Computed values

bare MgO(100), Cl atom (bonded to Si, and to Mg of the surface; Cl-Si 2.11 Å, Cl-surface Mg 2.75 Å) of intact adsorbed SiHCl3, coverage 0.71 per nm² by r²SCAN+rVV10 (remark: a bond of the surface opens) => perpendicular height above the outermost heavy atom of the adsorbate-free substrate 2.8 Å
clean (10-10) surface of GaN, F atom (in F5W; bonded to W; F-W 1.88 Å) of the adsorbed product of the step WF6 → WF5* + F*, coverage 1.01 per nm² by r²SCAN+rVV10 (remark: the product may have lower forms) => perpendicular height above the outermost heavy atom of the adsorbate-free substrate 3.8 Å
(2×2) phase of fcc-site O on Ir(111) at 1/4 ML coverage, Cl atom (bonded to Nb; Cl-Nb 2.28 Å; one of 2 alike) of intact adsorbed NbCl5, coverage 0.98 per nm² by r²SCAN+rVV10 (remark: partly dissociated, with a bond stretched by over 18%; at best metastable, as a reacted form is lower; a bond of the surface opens) => perpendicular height above the outermost heavy atom of the adsorbate-free substrate 3.2 Å
hydroxyl-covered wurtzite-type ZnO(0001) bearing 5.6 bridge-bonded OH groups per square nanometer, N atom (in C8H24N4Ta; bonded to 2 C and Ta; N-C 1.45 Å, N-Ta 2.03 Å) of the adsorbed product of the step O-H* + Ta(NMe2)5 → O-Ta(NMe2)4* + HNMe2, coverage 0.92 per nm² by r²SCAN+rVV10 (remark: the slab has an unscreened polarization field; the product may have lower forms) => perpendicular height above the outermost heavy atom of the adsorbate-free substrate 3.2 Å
ZrO2(-111) (monoclinic, clean surface), Cl atom (bonded to Si; Cl-Si 2.21 Å) of intact adsorbed Si2Cl6, coverage 0.75 per nm² by r²SCAN+rVV10 (remark: at best metastable, as a reacted form is lower) => perpendicular height above the outermost heavy atom of the adsorbate-free substrate 3.9 Å
clean (110) surface of RuAl, O atom (bonded to C; O-C 1.15 Å; one of 2 alike) of intact adsorbed dicobalt hexacarbonyl tert-butylacetylene, coverage 1.00 per nm² by r²SCAN+rVV10 (remark: partly dissociated, with a bond stretched by over 18%; at best metastable, as a reacted form is lower) => perpendicular height above the outermost heavy atom of the adsorbate-free substrate 5.0 Å
(0001) surface of β-Si3N4 with NH2 and NH coverages of 6.0 and 6.0 nm⁻², N atom (in C4H12N2Si; bonded to 2 C and Si; N-C 1.38 to 1.45 Å, N-Si 1.75 Å) of the adsorbed product of the step N-SiH(NMe2)2* + H → N-SiH(NMe2)(NMeCH2)* + H2 (earlier: SiH(NMe2)3 binds at N-H and loses NMe2 as HNMe2), coverage 0.67 per nm² by r²SCAN+rVV10 (remark: the product may have lower forms) => perpendicular height above the outermost heavy atom of the adsorbate-free substrate 2.4 Å
hydroxylated m-HfO2(-111) surface with terminal OH, bridging OH and H2O coverages of 2.3, 2.3 and 2.3 nm⁻², N atom (in C9H17N2Zr; bonded to 2 C and Zr; N-C 1.45 Å, N-Zr 2.10 Å) of the adsorbed product of the step O-H* + ZrCp(NMe2)3 → O-Zr(C5H5)(NMe2)2* + HNMe2, coverage 0.76 per nm² by r²SCAN+rVV10 (remark: the product may have lower forms) => perpendicular height above the outermost heavy atom of the adsorbate-free substrate 2.2 Å